Calculated properties

norsethite barium magnesium carbonate (space group R-3c) | r2SCAN | peak center of the strongest Raman line 121 cm^-1 | percentage contribution of the strongest mode to the total integrated Raman intensity 53 | differential Raman cross section per unit volume of the strongest line 85 ×10⁻⁹ per cm per sr | differential Raman cross section per unit volume summed over all lines 160 ×10⁻⁹ per cm per sr | average high-frequency dielectric constant ε∞ 2.69
wurtzite-stannite Cu2CdSiSe4 | r2SCAN | peak center of the strongest Raman line 215 cm^-1 | percentage contribution of the strongest mode to the total integrated Raman intensity 45 | differential Raman cross section per unit volume of the strongest line 5800 ×10⁻⁹ per cm per sr | differential Raman cross section per unit volume summed over all lines 13000 ×10⁻⁹ per cm per sr | average high-frequency dielectric constant ε∞ 8.15
RbSbB2O6 (space group Cc) | r2SCAN | peak center of the strongest Raman line 191 cm^-1 | percentage contribution of the strongest mode to the total integrated Raman intensity 21 | differential Raman cross section per unit volume of the strongest line 62 ×10⁻⁹ per cm per sr | differential Raman cross section per unit volume summed over all lines 290 ×10⁻⁹ per cm per sr | average high-frequency dielectric constant ε∞ 2.89
Ga2SiSe (space group I-42d) | r2SCAN | peak center of the strongest Raman line 189 cm^-1 | percentage contribution of the strongest mode to the total integrated Raman intensity 39 | differential Raman cross section per unit volume of the strongest line 2800 ×10⁻⁹ per cm per sr | differential Raman cross section per unit volume summed over all lines 7200 ×10⁻⁹ per cm per sr | average high-frequency dielectric constant ε∞ 11.05
C16H14K2N6O5 (space group C2) | r2SCAN+rVV10 and r2SCAN | peak center of the strongest Raman line 101 cm^-1 | percentage contribution of the strongest mode to the total integrated Raman intensity 10 | differential Raman cross section per unit volume of the strongest line 100 ×10⁻⁹ per cm per sr | differential Raman cross section per unit volume summed over all lines 1000 ×10⁻⁹ per cm per sr | average high-frequency dielectric constant ε∞ 2.68
Sr6Nb2O11 (space group P1) | r2SCAN | peak center of the strongest Raman line 776 cm^-1 | percentage contribution of the strongest mode to the total integrated Raman intensity 12 | differential Raman cross section per unit volume of the strongest line 42 ×10⁻⁹ per cm per sr | differential Raman cross section per unit volume summed over all lines 340 ×10⁻⁹ per cm per sr | average high-frequency dielectric constant ε∞ 3.75
chalcopyrite BeSiAs2 | r2SCAN | peak center of the strongest Raman line 518 cm^-1 | percentage contribution of the strongest mode to the total integrated Raman intensity 28 | differential Raman cross section per unit volume of the strongest line 2200 ×10⁻⁹ per cm per sr | differential Raman cross section per unit volume summed over all lines 7800 ×10⁻⁹ per cm per sr | average high-frequency dielectric constant ε∞ 9.64
Ti3Sn7O20 (space group Cmmm) | r2SCAN | peak center of the strongest Raman line 432 cm^-1 | percentage contribution of the strongest mode to the total integrated Raman intensity 21 | differential Raman cross section per unit volume of the strongest line 100 ×10⁻⁹ per cm per sr | differential Raman cross section per unit volume summed over all lines 480 ×10⁻⁹ per cm per sr | average high-frequency dielectric constant ε∞ 4.79
MgCdS2 (space group P-4m2) | r2SCAN | peak center of the strongest Raman line 87 cm^-1 | percentage contribution of the strongest mode to the total integrated Raman intensity 80 | differential Raman cross section per unit volume of the strongest line 230 ×10⁻⁹ per cm per sr | differential Raman cross section per unit volume summed over all lines 290 ×10⁻⁹ per cm per sr | average high-frequency dielectric constant ε∞ 4.52
L21 Cu2ZrAl | r2SCAN | peak center of the strongest Raman line 136 cm^-1
δ-strontium metasilicate | r2SCAN | peak center of the strongest Raman line 636 cm^-1 | percentage contribution of the strongest mode to the total integrated Raman intensity 24 | differential Raman cross section per unit volume of the strongest line 26 ×10⁻⁹ per cm per sr | differential Raman cross section per unit volume summed over all lines 110 ×10⁻⁹ per cm per sr | average high-frequency dielectric constant ε∞ 2.73
BaLaGaO4 (space group P212121) | r2SCAN | peak center of the strongest Raman line 183 cm^-1 | percentage contribution of the strongest mode to the total integrated Raman intensity 11 | differential Raman cross section per unit volume of the strongest line 44 ×10⁻⁹ per cm per sr | differential Raman cross section per unit volume summed over all lines 400 ×10⁻⁹ per cm per sr | average high-frequency dielectric constant ε∞ 4.04
SrYCoO4 (space group I4mm) | r2SCAN+U and r2SCAN | peak center of the strongest Raman line 356 cm^-1 | percentage contribution of the strongest mode to the total integrated Raman intensity 51 | differential Raman cross section per unit volume of the strongest line 4800 ×10⁻⁹ per cm per sr | differential Raman cross section per unit volume summed over all lines 9400 ×10⁻⁹ per cm per sr | average high-frequency dielectric constant ε∞ 5.28
Cu2HgSiS4 (space group Pmn21) | r2SCAN | peak center of the strongest Raman line 276 cm^-1 | percentage contribution of the strongest mode to the total integrated Raman intensity 31 | differential Raman cross section per unit volume of the strongest line 5300 ×10⁻⁹ per cm per sr | differential Raman cross section per unit volume summed over all lines 17000 ×10⁻⁹ per cm per sr | average high-frequency dielectric constant ε∞ 8.07
Pb3ZrTi2O9 (space group Pmm2) | r2SCAN | peak center of the strongest Raman line 168 cm^-1 | percentage contribution of the strongest mode to the total integrated Raman intensity 15 | differential Raman cross section per unit volume of the strongest line 600 ×10⁻⁹ per cm per sr | differential Raman cross section per unit volume summed over all lines 4000 ×10⁻⁹ per cm per sr | average high-frequency dielectric constant ε∞ 5.84
titanyl fluoride (space group C2221) | r2SCAN+rVV10 and r2SCAN | peak center of the strongest Raman line 418 cm^-1 | percentage contribution of the strongest mode to the total integrated Raman intensity 43 | differential Raman cross section per unit volume of the strongest line 310 ×10⁻⁹ per cm per sr | differential Raman cross section per unit volume summed over all lines 700 ×10⁻⁹ per cm per sr | average high-frequency dielectric constant ε∞ 3.69